{"compound": "monoclinic HfO2", "system": "vacancy-Zr pair (VO–ZrHf), at the O site with 3 Hf neighbors (average distance 2.08 Å), spin moment 0 μB in the +2 charge state and 1 μB in the +1 charge state", "method": "DD-r2SCAN", "remark": "the host also self-traps holes; such values missed their lab check", "Eem for hole capture at q = +1 (vertical, if radiative) [eV]": 2.74, "Franck-Condon photoionization energy for hole release from charge +2 [eV]": 5.23}